Simulation summary

Q: What does r2SCAN give for a Li-for-Al substitution (Li_Al) (site 1 of 3) in Al2Ti (space group Cmmm, no. 65) (1-in-24 replacement)?
A: The substitution energy is 0.8 eV.

Task: estimate the EAM (force field) result for a (110)-oriented Ni7Fe3 surface (space group C2/m, no. 12) (13.4 Å thick).
Answer: surface energy 2.0 J/m²

Q: What does r2SCAN give for a neutral vacant Ir site (Va_Ir) in NiIrGe2Si2 (space group R-3m, no. 166) (simulation box of 24 atoms)?
A: The density of states within about 0.4 eV of the Fermi level is 0.311 states/eV per atom.

Task: estimate the HSE06 result for an Y-for-Pa substitution (Y_Pa) in PaP2 (space group P4/nmm, no. 129) (1-in-8 replacement) (remark: doubtful: it includes the strain energy of another functional's geometry).
Answer: substitution energy 0.0 eV